Calculated properties

When C on O's site next to Sc on Hf's site in monoclinic HfO2 in P21/c (charge +1, spin 1, on the O site with 3 Hf at a mean 2.08 Å, about C1 symmetry, nucleus: Sc with 6 O at 2.06 to 2.19 Å and 1 C at 2.31 Å, part of the defect, 2.31 Å from the atom with the most spin) is calculated with HSE06 (remark: not checked against measurements; the ground state is unsure), the ⁴⁵Sc quadrupolar coupling constant C_Q is 16.3 MHz and the asymmetry of the EFG tensor is 0.59.
When a Sc–Ti defect pair (Sc_Hf–Ti_Hf) in ordered Hf0.5Zr0.5O2 in Pc (polar orthorhombic phase, Hf and Zr in alternate (001) planes, charge 0, spin 1/2, about C1 symmetry, nucleus: Sc with 7 O at 2.10 to 2.32 Å, part of the defect, 2.16 Å from the atom with the most spin) is calculated with r2SCAN on HSE06 geometries (remark: not checked against measurements; a lower, rearranged state exists; the sign means little, as η is near 1), the ⁴⁵Sc quadrupolar coupling constant C_Q is -9.78 MHz.